{"compound": "bare W(110)", "system": "triethylaluminium adsorbed, 1.13 nm² cell", "method": "r2SCAN+rVV10", "remark": "a lower, reacted state exists", "closest Al···W contact, Al of the molecule to W of the surface [Å]": 2.63, "closest C···W contact, C of the molecule to W of the surface [Å]": 2.44, "maximum Al-C bond elongation upon adsorption [%]": 10, "net Bader charge on the adsorbed molecule [e]": 0.04}
{"compound": "Ca3Rh8B6", "space_group": "Fmmm", "system": "r2SCAN structure, axes a < b < c", "method": "r2SCAN + SOC + Boltzmann transport with a constant mean free path", "remark": "the same calculation in r2SCAN missed its lab check", "apparent carrier concentration from the magnitude of the mean Hall coefficient at 295 K [×10²² cm⁻³]": 1.77, "μH/λ at 295 K (mean free path λ in nm) [cm² V⁻¹ s⁻¹]": 1.63}
{"compound": "zinc blende AlN with B on 8.33% of the cation sites and Lu on 8.33% of the cation sites", "system": "stress-free, one quasi-random Al40B4Lu4N48 cell", "method": "DFT-LDA", "remark": "not checked against measurements", "energy relative to the wurtzite phase [meV per formula unit]": 43.7}
{"compound": "a-Si3N4 surface bearing 4.3 NH2 groups and 4.3 NH groups per nm²", "system": "tetrakis(dimethylamido)hafnium adsorbed on a full inhibitor layer of butanal (bound by butanal → C4H8O*; 0.9 per nm²), 1.16 nm² periodic slab model", "method": "transition-state theory on optB88-vdW//r2SCAN+rVV10", "remark": "not checked against measurements; one patch of a glass that a learned potential made; the slab has a lower form; with estimated vibrations", "log10 of the rate coefficient for molecular desorption in s⁻¹ at 150 °C": 9.9, "log10 of the rate coefficient for molecular desorption in s⁻¹ at 250 °C": 12.6}